First-principles data

In4NAs3 in Pmm2, No. 25, cell parameters taken from In4NP3 by hybrid DFT (HSE06) -> density of states within about 0.2 eV of the Fermi level 0.016 states/eV per atom